DFT results

Task: estimate the DFT-PBEsol result for monoclinic K2HSBr (P21/m).
Answer: lowest optical phonon at the zone centre (negative if imaginary) 41.81 cm⁻¹

Q: What does PET-OMat-S (machine-learned potential) give for hexagonal SrCuAs (P-6m2)?
A: The lowest optical phonon at the zone centre (negative if imaginary) is 109.9 cm⁻¹.